Formula & Space group & Method & Remark & Computed absorption onset energy minus bandgap [eV] & Direct absorption onset at α = 10 μm⁻¹ [eV] & α at 589 nm (direct transitions only) [per μm] & Ideal PCE at 0.5 μm absorber thickness (direct transitions only) [%] \\
\hline
orthorhombic K5CsO2I2 & Cmmm & r²SCAN+rVV10 shifted to the HSE06 gap & - & 0.28 & 4.64 & 0.37 & 14.9 \\
Sr7Re4O19 & C2/m & r²SCAN shifted to the HSE06 gap & - & 0.06 & 1.20 & 40 & 29.0 \\
ZrP2Se7 & Fddd & r²SCAN+rVV10 shifted to the HSE06 gap & - & 0.24 & 2.60 & 4.0 & 20.3 \\
MgSnMoO6 & P42nm & r²SCAN shifted to the HSE06 gap & - & 0.70 & 3.87 & 0.00 & 2.6 \\
monoclinic Sm2PrTl3Se6 & C2/m & r²SCAN+rVV10 shifted to the HSE06 gap & 4f levels left out & 0.97 & 3.39 & 0.00 & 5.8 \\
triclinic Pt3Cu2O8 & P-1 & r²SCAN shifted to the HSE06 gap & - & 0.11 & 2.45 & 0.00 & 13.7 \\
tetragonal AcTeCl & P4/nmm & r²SCAN+rVV10 shifted to the HSE06 gap & - & 0.62 & 3.63 & 0.66 & 14.4 \\
tetragonal MnSr2SbO6 & I4/m & r²SCAN+U shifted to the HSE06 gap & - & 0.80 & 2.91 & 0.00 & 4.5 \\